The (0001) surface of MnPt3 [P63/mmc] (11.2 Å film) was studied in PBEsol+DMFT, where its maximum long-time d-shell magnetic moment in the paramagnetic phase equals 4.088 Bohr magnetons and its maximum instantaneous local moment of a d shell equals 4.169 Bohr magnetons.
Within DFT (r2SCAN), the (11-20) surface of BaScIrO6 [P312] (10.6 Å film) is found to have an E_vac − E_CBM of 5.0 eV.
Within vdW-DF-cx, monoclinic Rb4Au2O(010) surface [C2/m] (d_slab = 8.7 Å) is found to have an E_vac − E_CBM of 1.4 eV.
Within HISS, rhombohedral Sc2SbTe(11-20) surface [R-3m] (d_slab = 4.1 Å) is found to have a D(E) averaged from about 0.2 eV below to about 0.2 eV above EF of 0.659 states/eV per atom.